crystal  space group  functional  remark  magnetic moment [μB per atom]
La3AuSi3  #44  r²SCAN  -  0.0
Ag16InGa15Se24S8  P1  HSE06  -  0.0
BaAu4Zn6  P-6m2  r²SCAN  -  0.0
HgBiAs  #39  r2SCAN+rVV10  -  0.0
VTe2  P-3m1  r2SCAN+rVV10  -  0.0
HfTa3Co2  Fmm2  r²SCAN  -  0.0
Ba2Zn3F10  #12  r²SCAN  -  0.0
Sc2TlP  R-3m  HSE06  -  0.0
Cd2ZnSe3  #44  HSE06+D3  -  0.0
BaAg2SiSe4  #121  r2SCAN+rVV10  -  0.0
In5As3Se3  #25  HSE06  -  0.0
CeRuRh  #74  r²SCAN  -  0.0
Na3CuO2  #72  r²SCAN  -  0.0
Rh6CuIn3Ga2  Cmmm  r²SCAN  -  0.0
CaIn  #221  r²SCAN  -  0.0
In3AlAs4  I-42m  r2SCAN+rVV10  -  0.0
L12 Pt3Zn  #221  r²SCAN  -  0.0
Ag16Hg8Ge7WS32  #1  r²SCAN  the magnetic order is undecided  0.0
Mg2RuGa  #225  r²SCAN  -  0.0
InIrO4  #65  PBEsol  -  0.0
SrCuSF  #129  r2SCAN+rVV10  -  0.0
HfPd6Pb  #123  r²SCAN  -  0.0
NbRh  #10  r²SCAN  -  0.0
V64Al31C32Sb  #187  r²SCAN  -  0.0
green phase Gd211  -  r²SCAN  -  0.0
wurtz-stannite Cu2CdSiSe4  -  r2SCAN+rVV10  -  0.0
ordered Ta0.5Nb0.5S2  #59  r2SCAN+D4  -  0.0
Mo2P3  #12  r²SCAN  -  0.0
Ba2PbBi2  #71  r2SCAN+rVV10  -  0.0
La8MgAl7O24  #221  r²SCAN  -  0.0
Co2SbTe  #187  r2SCAN+rVV10  -  0.7
HoAu4  I4/m  r²SCAN  4f moments left out  0.0